Simulation summary

compound & space group & system & functional & remark & result \\
\hline
Ir7Fe & Fm-3m & at 5 gigapascals & SevenNet-l3i5 (machine-learned potential) & not the ground state; without LO-TO splitting & highest zone-center phonon frequency 194 cm-1 \\
Zr2CrMn2Fe & C2/m & - & PBEsol & doubtful & energy of mixing from Zr2CrMn3 and Zr2CrFe3 in the R-3m structure -4.528 meV/atom; Poisson's ratio (Hill average) 0.338; longitudinal speed of sound in a polycrystal 5.795 km/s; transverse speed of sound in a polycrystal 2.869 km/s; elastic Debye temperature 397.5 K \\
Al4ZrSc & F-43m & - & r2SCAN & - & density 3.809 g/cm³; mean distance to the nearest neighbour 2.812 Å; lattice constant a 7.523 Å; mean distance from the Al site to its 6 nearest neighbours 2.660 Å \\
AlNb2C & R-3m & +1.5% (0001) biaxial strain & r2SCAN & - & density of states within about 0.2 eV of the Fermi level 0.517 states/eV per atom; mean Fermi velocity 4.441 10⁵ m/s; energy relative to the unstrained cell 5.943 meV/atom; mean in-plane stress, positive in tension 4.503 GPa \\